Simulation summary

zinc-blende GaAs [F-43m], Sn on Ga's site next to interstitial H, charge +1, spin 1/2, about C3v symmetry, nucleus: As with 4 Ga at 2.45 Å, 6.22 Å from the atom with the most spin, mean of 3 alike by HSE06 (remark: this charge is never the stable one; the isotropic part lacks core polarization; in a test radical the isotropic part was over 25% off the all-electron value) -> isotropic ⁷⁵As hyperfine coupling a 20.3 MHz, axial ⁷⁵As hyperfine coupling b (A∥ = a + 2b) 6.94 MHz